Computed values

compound; symmetry; system; theory; result
PtSrO3; No. 61; -; r²SCAN; bulk modulus K 84 GPa
BiCuMo3O12; P21/c; -; r²SCAN; "shear modulus G 13 GPa; E-modulus 29 GPa"
Au16Ag17Sr20; No. 8; -; r²SCAN+rVV10; bulk modulus K 40 GPa
AgNpO4; P21/c; -; r²SCAN; "volumetric mass density 8.19 g/cc; decomposition energy (negative if stable) 40 meV per atom; E_coh per atom 5.10 eV atom⁻¹"
Tl2Li2GeS4; No. 21; -; r²SCAN; V/N 24.4 Å^3/atom
CdZnGeSiN4; I-4; -; HSE06; calculated band gap 3.18 eV
InZn3HgLiS6; No. 6; -; r²SCAN; calculated band gap 1.88 eV
CaNiSi2; Cmcm; (131) surface, no spin; PBEsol; work function φ 3.93 eV